Calculated properties

potassium molybdenum oxide (KMoO2) in #166
functional: r²SCAN+U
stabilization energy of the most stable spin configuration found, collinear or not, relative to the trial's own configuration: 0.0 meV per magnetic atom
frozen-geometry noncollinear (NCL) energy gain: 8.5 meV per magnetic atom
energy gain of noncollinear order over the lowest collinear state: 0.0 meV per magnetic atom
energy gain of noncoplanar order over the lowest coplanar or collinear state: 0.0 meV per magnetic atom
energy gain of the most stable spin configuration, collinear or otherwise, over ferromagnetic alignment: 61 meV per magnetic atom
magnetisation with non-collinear order allowed: 0.00 T

manganese aluminum oxide (Mn3AlO6) in #206
functional: r²SCAN+U
stabilization energy of the most stable spin configuration found, collinear or not, relative to the trial's own configuration: 5.2 meV per magnetic atom
frozen-geometry noncollinear (NCL) energy gain: 5.4 meV per magnetic atom
angle between the closest noncollinear magnetic moments: 60 degrees
energy gain of noncollinear order over the lowest collinear state: 5.2 meV per magnetic atom
energy gain of noncoplanar order over the lowest coplanar or collinear state: 0.0 meV per magnetic atom
energy gain of the most stable spin configuration, collinear or otherwise, over ferromagnetic alignment: 22 meV per magnetic atom

Mn3O2(OH)2 in #199
functional: r²SCAN+U
stabilization energy of the most stable spin configuration found, collinear or not, relative to the trial's own configuration: 8.3 meV per magnetic atom
frozen-geometry noncollinear (NCL) energy gain: 9.5 meV per magnetic atom
angle between the closest noncollinear magnetic moments: 120 degrees
energy gain of noncollinear order over the lowest collinear state: 8.3 meV per magnetic atom
energy gain of noncoplanar order over the lowest coplanar or collinear state: 0.0 meV per magnetic atom
energy gain of the most stable spin configuration, collinear or otherwise, over ferromagnetic alignment: 87 meV per magnetic atom

Ca3FeO5 in P63/mmc
functional: r²SCAN
stabilization energy of the most stable spin configuration found, collinear or not, relative to the trial's own configuration: 6.6 meV per magnetic atom
frozen-geometry noncollinear (NCL) energy gain: 8.6 meV per magnetic atom
angle between the closest noncollinear magnetic moments: 120 degrees
energy gain of noncollinear order over the lowest collinear state: 6.6 meV per magnetic atom
energy gain of noncoplanar order over the lowest coplanar or collinear state: 0.0 meV per magnetic atom
magnetisation with non-collinear order allowed: 0.00 T

MnS2 in P-3m1
functional: r²SCAN+rVV10
stabilization energy of the most stable spin configuration found, collinear or not, relative to the trial's own configuration: 2.9 meV per magnetic atom
frozen-geometry noncollinear (NCL) energy gain: 4.5 meV per magnetic atom
angle between the closest noncollinear magnetic moments: 60 degrees
energy gain of noncollinear order over the lowest collinear state: 2.9 meV per magnetic atom
energy gain of noncoplanar order over the lowest coplanar or collinear state: 0.0 meV per magnetic atom
energy gain of the most stable spin configuration, collinear or otherwise, over ferromagnetic alignment: 4 meV per magnetic atom

Fe3O2(BO3) in #10
functional: r²SCAN+U
stabilization energy of the most stable spin configuration found, collinear or not, relative to the trial's own configuration: 13.3 meV per magnetic atom
frozen-geometry noncollinear (NCL) energy gain: 0.0 meV per magnetic atom
energy gain of noncollinear order over the lowest collinear state: 0.0 meV per magnetic atom
energy gain of noncoplanar order over the lowest coplanar or collinear state: 0.0 meV per magnetic atom
energy gain of the most stable spin configuration, collinear or otherwise, over ferromagnetic alignment: 64 meV per magnetic atom
magnetisation with non-collinear order allowed: 0.06 T

iron aluminum nitride (FeAl3N4) in #111
functional: r²SCAN
stabilization energy of the most stable spin configuration found, collinear or not, relative to the trial's own configuration: 48.8 meV per magnetic atom
frozen-geometry noncollinear (NCL) energy gain: 65.7 meV per magnetic atom
angle between the closest noncollinear magnetic moments: 115 degrees
energy gain of noncollinear order over the lowest collinear state: 47.5 meV per magnetic atom
energy gain of noncoplanar order over the lowest coplanar or collinear state: 0.0 meV per magnetic atom
magnetisation with non-collinear order allowed: 0.03 T

strontium titanium vanadium oxide (SrTi4V3O12) in #12
functional: r²SCAN+U
stabilization energy of the most stable spin configuration found, collinear or not, relative to the trial's own configuration: 16.4 meV per magnetic atom
frozen-geometry noncollinear (NCL) energy gain: 21.5 meV per magnetic atom
angle between the closest noncollinear magnetic moments: 127 degrees
energy gain of noncollinear order over the lowest collinear state: 3.5 meV per magnetic atom
energy gain of noncoplanar order over the lowest coplanar or collinear state: 0.0 meV per magnetic atom
energy gain of the most stable spin configuration, collinear or otherwise, over ferromagnetic alignment: 273 meV per magnetic atom

BiCuO3 in Fd-3m
functional: r²SCAN+U
stabilization energy of the most stable spin configuration found, collinear or not, relative to the trial's own configuration: 0.0 meV per magnetic atom
frozen-geometry noncollinear (NCL) energy gain: 0.0 meV per magnetic atom
energy gain of noncollinear order over the lowest collinear state: 0.0 meV per magnetic atom
energy gain of noncoplanar order over the lowest coplanar or collinear state: 0.0 meV per magnetic atom
energy gain of the most stable spin configuration, collinear or otherwise, over ferromagnetic alignment: 46 meV per magnetic atom
magnetisation with non-collinear order allowed: 0.00 T

sodium magnesium molybdenum oxide (Na3Mg2Mo3O8) in #199
functional: r²SCAN+U
stabilization energy of the most stable spin configuration found, collinear or not, relative to the trial's own configuration: 0.0 meV per magnetic atom
frozen-geometry noncollinear (NCL) energy gain: 11.0 meV per magnetic atom
energy gain of noncollinear order over the lowest collinear state: 0.0 meV per magnetic atom
energy gain of noncoplanar order over the lowest coplanar or collinear state: 0.0 meV per magnetic atom
energy gain of the most stable spin configuration, collinear or otherwise, over ferromagnetic alignment: 115 meV per magnetic atom
magnetisation with non-collinear order allowed: 0.00 T

CuCr2O4 in I41/amd
functional: r²SCAN+U
stabilization energy of the most stable spin configuration found, collinear or not, relative to the trial's own configuration: 5.7 meV per magnetic atom
angle between the closest noncollinear magnetic moments: 112 degrees
energy gain of noncoplanar order over the lowest coplanar or collinear state: 0.0 meV per magnetic atom
energy gain of the most stable spin configuration, collinear or otherwise, over ferromagnetic alignment: 95 meV per magnetic atom

bismuth iron oxide (Bi2Fe4O9) in #55
functional: r²SCAN+U
stabilization energy of the most stable spin configuration found, collinear or not, relative to the trial's own configuration: 5.5 meV per magnetic atom
frozen-geometry noncollinear (NCL) energy gain: 6.4 meV per magnetic atom
energy gain of noncollinear order over the lowest collinear state: 5.5 meV per magnetic atom
energy gain of noncoplanar order over the lowest coplanar or collinear state: 0.0 meV per magnetic atom
magnetisation with non-collinear order allowed: 0.00 T
net moment per magnetic atom from an unconstrained noncollinear calculation: 0.00 Bohr magnetons

Li8Mn3Si4O15 in #8
functional: r²SCAN+U
stabilization energy of the most stable spin configuration found, collinear or not, relative to the trial's own configuration: 20.1 meV per magnetic atom
frozen-geometry noncollinear (NCL) energy gain: 17.6 meV per magnetic atom
angle between the closest noncollinear magnetic moments: 119 degrees
energy gain of noncollinear order over the lowest collinear state: 20.1 meV per magnetic atom
energy gain of noncoplanar order over the lowest coplanar or collinear state: 0.0 meV per magnetic atom
energy gain of the most stable spin configuration, collinear or otherwise, over ferromagnetic alignment: 202 meV per magnetic atom

Fe2MoO5 in P21/m
functional: r²SCAN+U
stabilization energy of the most stable spin configuration found, collinear or not, relative to the trial's own configuration: 16.2 meV per magnetic atom
frozen-geometry noncollinear (NCL) energy gain: 12.8 meV per magnetic atom
angle between the closest noncollinear magnetic moments: 6 degrees
energy gain of noncollinear order over the lowest collinear state: 10.5 meV per magnetic atom
energy gain of noncoplanar order over the lowest coplanar or collinear state: 0.0 meV per magnetic atom
energy gain of the most stable spin configuration, collinear or otherwise, over ferromagnetic alignment: 237 meV per magnetic atom

Fe2TiO5 in Cmc21
functional: r²SCAN+U
stabilization energy of the most stable spin configuration found, collinear or not, relative to the trial's own configuration: 10.6 meV per magnetic atom
frozen-geometry noncollinear (NCL) energy gain: 8.6 meV per magnetic atom
angle between the closest noncollinear magnetic moments: 101 degrees
energy gain of noncollinear order over the lowest collinear state: 10.6 meV per magnetic atom
energy gain of noncoplanar order over the lowest coplanar or collinear state: 0.0 meV per magnetic atom
energy gain of the most stable spin configuration, collinear or otherwise, over ferromagnetic alignment: 196 meV per magnetic atom

Cu3FeGa2Rh2O9 in #187
functional: r²SCAN+U
stabilization energy of the most stable spin configuration found, collinear or not, relative to the trial's own configuration: 22.5 meV per magnetic atom
frozen-geometry noncollinear (NCL) energy gain: 27.0 meV per magnetic atom
angle between the closest noncollinear magnetic moments: 120 degrees
energy gain of noncollinear order over the lowest collinear state: 22.5 meV per magnetic atom
energy gain of noncoplanar order over the lowest coplanar or collinear state: 0.0 meV per magnetic atom
magnetisation with non-collinear order allowed: 0.00 T